Calculated properties

According to GGA-PBEsol, Hf₅Al₃ in I4/mcm has a density of states within about 0.4 eV of the Fermi energy of 0.997 states/eV per atom.
According to PBEsol+U, RbCrSe₂O₈ in P3̄ (spins 120° spiral) has a largest on-site spin moment of 2.439 Bohr magnetons and a magnetic energy difference ΔE vs. the FM-start calculation of 0.398 meV per Cr atom.